DFT results

[r2SCAN+rVV10] AuRb6I2Cl3 (C2/m, No. 12): Bader volume averaged over Rb sites = 29.6 Å³, Bader volume averaged over Au sites = 53.7 Å³, Bader volume averaged over I sites = 60.3 Å³, Bader volume averaged over Cl sites = 41.2 Å³
[r2SCAN] SnRhNiLaP (P4/nmm, No. 129): Bader volume averaged over La sites = 20.5 Å³, Bader volume averaged over Ni sites = 12.7 Å³, Bader volume averaged over Rh sites = 20.9 Å³, Bader volume averaged over Sn sites = 19.9 Å³, Bader volume averaged over P sites = 18.0 Å³
[r2SCAN+U] potassium iron vanadium oxide K3FeV2O8 (P-3m1, No. 164): Bader volume averaged over K sites = 18.3 Å³, Bader volume averaged over Fe sites = 7.6 Å³, Bader volume averaged over V sites = 7.4 Å³, Bader volume averaged over O sites = 15.9 Å³
[r2SCAN] Nb-V-Ir compound Nb2VIr9 (P4/mmm, No. 123): Bader volume averaged over Nb sites = 10.9 Å³, Bader volume averaged over V sites = 8.6 Å³, Bader volume averaged over Ir sites = 15.9 Å³